tetragonal Al<sub>2</sub>GaIr<sub>3</sub> (P4/mmm) by r²SCAN → nearest neighbours (Ir–Al) 2.60 Å, nearest neighbours (Ir–Ga) 2.61 Å